{"formula": "Cd5HgTe6", "sg": "P3m1", "xc": "r2SCAN", "remark": "without LO-TO splitting", "ω_max(Γ) [1/cm]": 159}
{"formula": "AlSbSiSe", "sg": "P3m1", "xc": "MACE-MPA-0+D3(BJ) (machine-learned potential)", "remark": "without LO-TO splitting", "ω_max(Γ) [1/cm]": 398}
{"formula": "K2MgGeO4", "sg": "I-4", "xc": "SevenNet-l3i5 (machine-learned potential)", "remark": "without LO-TO splitting", "ω_max(Γ) [1/cm]": 743}
{"formula": "Sc2Te2Se", "sg": "Cc", "case": "+3% shear strain between [010] and [001]", "xc": "HSE06", "remark": "without LO-TO splitting", "ω_max(Γ) [1/cm]": 281}
{"formula": "ordered MgS0.2Se0.8", "sg": "Immm", "case": "at a pressure of 6 GPa", "xc": "r2SCAN", "remark": "without LO-TO splitting", "ω_max(Γ) [1/cm]": 346}
{"formula": "CsRbAl2S4", "sg": "C2", "case": "-3% axial strain along [010] at fixed cross-section", "xc": "r2SCAN", "remark": "without LO-TO splitting", "ω_max(Γ) [1/cm]": 530}
{"formula": "Rh4Bi4Se3S", "sg": "R3", "xc": "PET-OMAD-S (machine-learned potential)", "remark": "without LO-TO splitting", "ω_max(Γ) [1/cm]": 286}
{"formula": "W6PtAg", "sg": "Pm-3", "xc": "PET-OMAD-S (machine-learned potential)", "remark": "without LO-TO splitting", "ω_max(Γ) [1/cm]": 225}
{"formula": "potassium dichloroiodate(I) (KICl2)", "sg": "P6_3/mmc", "xc": "r2SCAN", "remark": "without LO-TO splitting", "ω_max(Γ) [1/cm]": 281}
{"formula": "GaAl2As2Bi", "sg": "I-4m2", "xc": "PBEsol", "remark": "without LO-TO splitting", "ω_max(Γ) [1/cm]": 353}
{"formula": "TiMoS4", "sg": "R3m", "case": "same cell size and shape as ZrMoS4", "xc": "r2SCAN+D3(BJ)", "remark": "without LO-TO splitting", "ω_max(Γ) [1/cm]": 428}
{"formula": "CaNi3B", "sg": "P4mm", "xc": "PBEsol", "remark": "without LO-TO splitting", "ω_max(Γ) [1/cm]": 521}
{"formula": "In3GaSbAs3", "sg": "Amm2", "xc": "PBEsol", "remark": "without LO-TO splitting", "ω_max(Γ) [1/cm]": 231}
{"formula": "In4N3As", "sg": "Pm", "case": "same cell size and shape as In4N3P", "xc": "GFN1-xTB (tight binding)", "remark": "without LO-TO splitting", "ω_max(Γ) [1/cm]": 416}
{"formula": "Lu2YBiO6", "sg": "R3", "case": "on the lattice of Lu2BiSbO6", "xc": "r2SCAN", "remark": "without LO-TO splitting", "ω_max(Γ) [1/cm]": 578}
{"formula": "LiZn2AlO4", "sg": "I-42m", "xc": "rigid-ion Morse (force field)", "remark": "without LO-TO splitting", "ω_max(Γ) [1/cm]": 732}